Simulation summary

Calculations on GaAgK2Cl6 (Fm-3m, #225) (-0.5% biaxial strain in the (111) plane) with LDA yield a calculated Eg^dir of 0.378 eV.
When GaN (P63mc) is measured, the density is 6.1 g/cm³ (hexagonal, 293 K) and a = 3.189, c = 5.182 Å (hexagonal, 300 K). With PBEsol, we obtain for gallium(III) nitride a mass per unit volume of 6.119 g/cc, a ⟨dNN⟩ of 1.945 Å, a lattice parameter a of 3.182 Å, a c lattice constant of 5.184 Å and an average of the 4 shortest interatomic distances from the Ga site of 1.947 Å.